Sr<sub>2</sub>Ba<sub>3</sub>Cl<sub>9</sub> (space group P2<sub>1</sub>/m, #11), NM calculation by r2SCAN+rVV10 -> average volume per atom 29 A^3/atom
PtPdCo<sub>6</sub> (space group P6<sub>3</sub>/mmc, #194) by DFT (r2SCAN) -> average volume per atom 12 A^3/atom